compound	space group	functional	result
BaAg4Ge2	Cmmm	r²SCAN	unscreened plasma energy of free electrons 5.16 eV; least unscreened plasma energy over polarisations 4.57 eV; lowest plasmon 10.64 eV; plasmonic quality −ε1/ε2 at 633 nm 0.25; sunlight absorbed by an opaque piece 40 %; daylight through a 10 nm film 37 %
HfPt7	I4/mmm	r²SCAN	unscreened plasma energy of free electrons 4.17 eV; least unscreened plasma energy over polarisations 2.87 eV; plasmonic quality −ε1/ε2 at 633 nm 0.26; sunlight absorbed by an opaque piece 33 %; daylight through a 10 nm film 17 %; width of hyperbolic range 0.00 eV
Y2Pt6P	R-3m	r²SCAN	unscreened plasma energy of free electrons 4.52 eV; least unscreened plasma energy over polarisations 3.95 eV; plasmonic quality −ε1/ε2 at 633 nm 0.17; sunlight absorbed by an opaque piece 38 %; daylight through a 10 nm film 20 %; width of hyperbolic range 0.00 eV
Mg3In4	Cmmm	r²SCAN	unscreened plasma energy of free electrons 7.93 eV; least unscreened plasma energy over polarisations 6.77 eV; lowest plasmon 11.58 eV; plasmonic quality −ε1/ε2 at 633 nm 1.4; sunlight absorbed by an opaque piece 15 %; daylight through a 10 nm film 15 %
PdAu6Zn2	C2/m	r²SCAN	unscreened plasma energy of free electrons 6.83 eV; least unscreened plasma energy over polarisations 6.25 eV; plasmonic quality −ε1/ε2 at 633 nm 1.6; sunlight absorbed by an opaque piece 25 %; daylight through a 10 nm film 40 %; width of hyperbolic range 0.00 eV
Ti3NiIr2Al3	P-62m	r²SCAN	unscreened plasma energy of free electrons 1.40 eV; least unscreened plasma energy over polarisations 0.89 eV; lowest plasmon 16.53 eV; sunlight absorbed by an opaque piece 42 %; daylight through a 10 nm film 19 %; width of hyperbolic range 0.00 eV
cubic Laves phase NbBe2	-	r²SCAN	unscreened plasma energy of free electrons 2.96 eV; lowest plasmon 18.81 eV; plasmonic quality −ε1/ε2 at 633 nm 0.11; sunlight absorbed by an opaque piece 36 %; daylight through a 10 nm film 23 %; mean interband ε2 from 800 to 2500 nm 62
MnAl (manganese aluminum)	I41/amd	r²SCAN	unscreened plasma energy of free electrons 4.63 eV; least unscreened plasma energy over polarisations 3.48 eV; lowest plasmon 17.49 eV; plasmonic quality −ε1/ε2 at 633 nm 0.16; sunlight absorbed by an opaque piece 43 %; daylight through a 10 nm film 28 %
Rh3ZnGa2	P-3m1	r²SCAN	unscreened plasma energy of free electrons 5.08 eV; least unscreened plasma energy over polarisations 4.70 eV; lowest plasmon 19.17 eV; sunlight absorbed by an opaque piece 46 %; daylight through a 10 nm film 26 %; width of hyperbolic range 0.00 eV
BaZnGa3	I-4m2	r²SCAN	unscreened plasma energy of free electrons 4.87 eV; least unscreened plasma energy over polarisations 4.24 eV; lowest plasmon 11.94 eV; sunlight absorbed by an opaque piece 41 %; daylight through a 10 nm film 17 %; width of hyperbolic range 0.00 eV
La3Ni2Rh2Si4	Immm	r²SCAN	unscreened plasma energy of free electrons 3.57 eV; least unscreened plasma energy over polarisations 2.39 eV; lowest plasmon 14.66 eV; plasmonic quality −ε1/ε2 at 633 nm 0.03; sunlight absorbed by an opaque piece 43 %; daylight through a 10 nm film 34 %
Ti5Co	P63/mmc	r²SCAN	unscreened plasma energy of free electrons 2.47 eV; least unscreened plasma energy over polarisations 2.29 eV; lowest plasmon 10.87 eV; plasmonic quality −ε1/ε2 at 633 nm 0.13; sunlight absorbed by an opaque piece 38 %; daylight through a 10 nm film 21 %